First-principles data

Crystal, Symmetry, Method, T_C (energy-mapping method) [K]
KPtCrF6, F-43m, "r²SCAN+U fit to orders, Monte Carlo", 221